Calculated properties

1. amorphous SiO2 with 4.1 OH per nm², Sb atom (in C2H5OSb; bonded to O, and to 2 O of the surface) of the adsorbed product of the step O-H* + O-Sb(OEt)2* → (O)2Sb(OEt)* + EtOH (earlier: Sb(OEt)3 binds at O-H and loses OEt as EtOH), coverage 0.69 per nm²: PBEsol ΔSCF on r²SCAN+rVV10 geometries (remark: its lab check passed, but had no case like this; one small patch, and a learned potential made the glass; the surface is metastable, as it has a lower form; its calibration, in a metal, may not carry over; the product may have lower forms; less sure, as electrons probably drifted into a level that the hole pulls down) core-level Sb 3d5/2 binding energy (from the vacuum level of the adsorbate-free surface, calibrated to one measured line) 536.30 eV